First-principles data

DFT-r2SCAN run on ordered LiTa0.5Nb0.5O3 (R3, rhombohedral) (remark: doubtful: it includes the strain energy of another functional's geometry) finished: formation energy referenced to the R3c phases of LiNbO3 and LiTaO3 = 2.005 meV atom⁻¹